Computed values

Within DFT (r2SCAN), Y4NiIr3 [Pmmm] (remark: metallic, and in good metals electrons carry most of the heat) is found to have a ratio of bulk to shear moduli (K/G) of 2.74, a vl of 4.23 km s⁻¹, a speed of sound (transverse waves) of 2.09 km s⁻¹, an average sound speed v_avg of 2.35 km s⁻¹, a Debye temperature of 259 K and a κL,min of 0.64 W m⁻¹ K⁻¹.

Within DFT (r2SCAN), Ta3Rh3Pd2 [Pmmm] (remark: metallic, and in good metals electrons carry most of the heat) is found to have a ratio of bulk to shear moduli (K/G) of 2.42, a vl of 5.17 km s⁻¹, a speed of sound (transverse waves) of 2.67 km s⁻¹, an average sound speed v_avg of 2.99 km s⁻¹, a Debye temperature of 358 K and a κL,min of 0.95 W m⁻¹ K⁻¹.

Within DFT (r2SCAN), Y2CoRuZn [Imm2] (remark: metallic, and in good metals electrons carry most of the heat) is found to have a ratio of bulk to shear moduli (K/G) of 3.01, a vl of 4.47 km s⁻¹, a speed of sound (transverse waves) of 2.15 km s⁻¹, an average sound speed v_avg of 2.42 km s⁻¹, a Debye temperature of 268 K and a κL,min of 0.68 W m⁻¹ K⁻¹.

PrTa3O9 [P2_1/m] was studied in DFT (r2SCAN), where its ratio of bulk to shear moduli (K/G) equals 1.57, its vl equals 5.74 km s⁻¹, its speed of sound (transverse waves) equals 3.37 km s⁻¹, its average sound speed v_avg equals 3.74 km s⁻¹, its Debye temperature equals 473 K and its κL,min equals 1.3 W m⁻¹ K⁻¹.

Within DFT (r2SCAN), BaCu5GaP2 [P4/mmm] (remark: metallic, and in good metals electrons carry most of the heat) is found to have a ratio of bulk to shear moduli (K/G) of 2.20, a vl of 4.53 km s⁻¹, a speed of sound (transverse waves) of 2.41 km s⁻¹, an average sound speed v_avg of 2.70 km s⁻¹, a Debye temperature of 317 K and a κL,min of 0.81 W m⁻¹ K⁻¹.

Within DFT (r2SCAN), MnAgAu2 [P4/mmm] (remark: metallic, and in good metals electrons carry most of the heat) is found to have a ratio of bulk to shear moduli (K/G) of 5.23, a vl of 3.33 km s⁻¹, a speed of sound (transverse waves) of 1.30 km s⁻¹, an average sound speed v_avg of 1.48 km s⁻¹, a Debye temperature of 171 K and a κL,min of 0.50 W m⁻¹ K⁻¹.

Within DFT (r2SCAN), apatite-type Sr5(AsO4)3F is found to have a ratio of bulk to shear moduli (K/G) of 2.12, a vl of 5.23 km s⁻¹, a speed of sound (transverse waves) of 2.81 km s⁻¹, an average sound speed v_avg of 3.14 km s⁻¹, a Debye temperature of 377 K and a κL,min of 0.98 W m⁻¹ K⁻¹.

La6Ir2PtAu3 [C2/m] was studied in DFT (r2SCAN) (remark: metallic, and in good metals electrons carry most of the heat), where its ratio of bulk to shear moduli (K/G) equals 2.57, its vl equals 3.20 km s⁻¹, its speed of sound (transverse waves) equals 1.62 km s⁻¹, its average sound speed v_avg equals 1.82 km s⁻¹, its Debye temperature equals 178 K and its κL,min equals 0.39 W m⁻¹ K⁻¹.